Within DFT-r2SCAN, an H atom (neighbours Zn at 1.82 Å (which has 3 O), In at 1.88 Å (5 O); nearest O at 2.66 and 2.69 Å) at an O vacancy holding two H (charge 0; as two H on metals; the missing O was bonded to 1 In and 3 Zn; nearest metals Zn at 1.9 Å, In at 2.0 Å, Zn at 2.1 Å, Zn at 2.9 Å and Zn at 3.1 Å) in amorphous InGaZnO4 of low density (4.75 g/cm³) (remark: such values missed their lab check, which had only other elements; a learned potential made the glass) is found to have a quadrupole coupling C_Q of ²H of 0.058 MHz and a field-gradient asymmetry η of 0.18. An H atom (of a hydroxyl; nearest O at 0.997 and 1.70 Å; its O has Zn at 1.96 Å (which has 3 O), Zn at 1.96 Å (4 O), In at 2.44 Å (6 O)) at an O vacancy holding two H (charge +2; as one H on metal and a hydroxyl; the missing O was bonded to 1 In and 3 Zn; nearest metals Zn at 2.0 Å, Zn at 2.0 Å, In at 2.1 Å, Zn at 2.4 Å and Zn at 3.6 Å) in amorphous In-Ga-Zn-O (In:Ga:Zn = 1:1:2) was studied in DFT-r2SCAN (remark: such values missed their lab check, which had only other elements; a learned potential made the glass), where its quadrupole coupling C_Q of ²H equals 0.202 MHz and its field-gradient asymmetry η equals 0.02.